{"compound": "YIn₂AlSe₆", "space_group": "C2/c", "method": "r2SCAN+SOC", "hole-band spin splitting [meV]": 0.00, "valence-band linear Rashba/Dresselhaus spin-splitting coefficient [eV Å]": 0.00, "conduction-band spin splitting [meV]": 0.00, "coefficient α of the linear-in-k spin splitting in the conduction band [eV Å]": 0.00}
{"compound": "CH₅SeSBr₃", "space_group": "P1", "method": "r2SCAN+SOC", "hole-band spin splitting [meV]": 22, "valence-band linear Rashba/Dresselhaus spin-splitting coefficient [eV Å]": 0.98, "conduction-band spin splitting [meV]": 5, "coefficient α of the linear-in-k spin splitting in the conduction band [eV Å]": 0.55}